Simulation summary

Formula & System & Theory & Remark & Saddle-point energy with respect to the gaseous reactant [eV] \\
\hline
the reaction N2* → 2 N* on Mo(321) precovered with 12.6 NH per nm² & 1.11 nm² cell & rev-vdW-DF2 & this method missed its lab check on clean surfaces' barriers; the barrier may be too high, as the path starts above the reactants' lowest state; the layer rearranges into a higher form than its reference, and a lower one may exist; any barrier to entering the layer is left out & 0.20 \\
the reaction (CH3)2NNH2* → CH3N(CH2)NH2* + H* on Ru(0001) precovered with 0.6 cymene per nm² & 1.59 nm² cell, cymene: p-cymene & RPBE//rev-vdW-DF2 & any barrier to entering the layer is left out & 0.53 \\
the reaction Rh(EtCp)(cod)* → Rh(cyclo[CCH2CH2CHCHCH2CH2CH])(EtCp)* + H* on Rh(100) & cod: 1,5-cyclooctadiene & rev-vdW-DF2 & this method missed its lab check; the path may rise further; only an estimate, as no saddle converged; further bonds break past the saddle & -1.85 \\
dissociation of adsorbed Co(CO)₃(NO) into adsorbed Co(CO)₂(NO) and CO on mixed Co/Si-terminated CoSi(100) precovered with 20.5 cobalt atoms per nm² & 1.17 nm² cell & rev-vdW-DF2 & this method missed its lab check on clean surfaces' barriers & -3.67 \\